Crystal  Space group  Method  Result
La2Pd4SnSb3  P-4m2  DFT (r2SCAN)  number of electrons in occupied 5s states per Sn atom 1.5; barycentre of the filled part of the Sn 5s band referenced to the Fermi energy -7.44 eV; number of electrons in occupied 5p states per Sn atom 2.6; barycentre of the filled part of the Sn 5p band referenced to the Fermi energy -3.28 eV; number of electrons in occupied 5s states per Sb atom 1.5; barycentre of the filled part of the Sb 5s band referenced to the Fermi energy -9.99 eV
HfZrMnCo  F-43m, no. 216  DFT (r2SCAN)  number of electrons in occupied 5d states per Hf atom 3.1; barycentre of the filled part of the Hf 5d band referenced to the Fermi energy -2.18 eV; number of electrons in occupied 4d states per Zr atom 3.2; barycentre of the filled part of the Zr 4d band referenced to the Fermi energy -2.24 eV; number of electrons in occupied 3d states per Mn atom 6.0; barycentre of the filled part of the Mn 3d band referenced to the Fermi energy -1.19 eV
Ag2CoAlF7  P-1  r2SCAN+U  number of electrons in occupied 2p states per F atom 5.7; barycentre of the filled part of the F 2p band referenced to the valence band edge E<sub>v</sub> -4.43 eV
HfZr2NiCu2Al3  Amm2  DFT (r2SCAN)  number of electrons in occupied 5d states per Hf atom 3.1; barycentre of the filled part of the Hf 5d band referenced to the Fermi energy -2.14 eV; number of electrons in occupied 4d states per Zr atom 3.1; barycentre of the filled part of the Zr 4d band referenced to the Fermi energy -1.96 eV; number of electrons in occupied 3d states per Ni atom 8.8; barycentre of the filled part of the Ni 3d band referenced to the Fermi energy -2.42 eV